Q: What does scalar-relativistic MP2 give for the cesium–tungsten neutral-atom pair in isolation (lowest electronic state found, head-on collision, by centre-of-mass energy) (remark: not checked against measurements)?
A: The distance of closest approach (at 300 eV) is 1.018 Å.

Task: estimate the scalar-relativistic ωB97M-V result for the beryllium–gallium neutral-atom pair in isolation (lowest electronic state found, head-on collision, by centre-of-mass energy) (remark: not checked against measurements).
Answer: distance of closest approach (at 1000 eV) 0.3025 Å and distance of closest approach (at 3000 eV) 0.1835 Å

Task: estimate the scalar-relativistic PBE0 result for the hydrogen–lanthanum neutral-atom pair in isolation (lowest electronic state found, head-on collision, by centre-of-mass energy) (remark: not checked against measurements).
Answer: distance of closest approach (at 1000 eV) 0.2164 Å and distance of closest approach (at 3000 eV) 0.116 Å

Task: estimate the scalar-relativistic LDA result for a system of two uncharged Sb atoms in free space (lowest electronic state found, head-on collision, by centre-of-mass energy) (remark: not checked against measurements).
Answer: distance of closest approach (at 1 eV) 1.942 Å, distance of closest approach (at 3 eV) 1.880 Å, distance of closest approach (at 10 eV) 1.733 Å, distance of closest approach (at 30 eV) 1.522 Å, distance of closest approach (at 100 eV) 1.244 Å and distance of closest approach (at 300 eV) 0.998 Å

Q: What does scalar-relativistic Hartree-Fock give for the nitrogen–bromine neutral-atom pair in isolation (lowest electronic state found, head-on collision, by centre-of-mass energy) (remark: not checked against measurements)?
A: The distance of closest approach (at 1 eV) is 1.536 Å, the distance of closest approach (at 3 eV) is 1.419 Å, the distance of closest approach (at 10 eV) is 1.244 Å, the distance of closest approach (at 30 eV) is 1.057 Å, the distance of closest approach (at 100 eV) is 0.832 Å and the distance of closest approach (at 300 eV) is 0.606 Å.

Q: What does scalar-relativistic Hartree-Fock give for the phosphorus–selenium neutral-atom pair in isolation (lowest electronic state found, head-on collision, by centre-of-mass energy) (remark: not checked against measurements)?
A: The distance of closest approach (at 1000 eV) is 0.507 Å and the distance of closest approach (at 3000 eV) is 0.3324 Å.

Task: estimate the scalar-relativistic r²SCAN result for the molybdenum–silver neutral-atom pair in isolation (lowest electronic state found, head-on collision, by centre-of-mass energy) (remark: not checked against measurements).
Answer: distance of closest approach (at 1 eV) 2.061 Å, distance of closest approach (at 3 eV) 1.925 Å, distance of closest approach (at 10 eV) 1.696 Å, distance of closest approach (at 30 eV) 1.446 Å, distance of closest approach (at 100 eV) 1.160 Å and distance of closest approach (at 300 eV) 0.922 Å

Q: What does scalar-relativistic LDA give for the zinc–antimony neutral-atom pair in isolation (lowest electronic state found, head-on collision, by centre-of-mass energy) (remark: not checked against measurements)?
A: The distance of closest approach (at 1000 eV) is 0.634 Å and the distance of closest approach (at 3000 eV) is 0.4566 Å.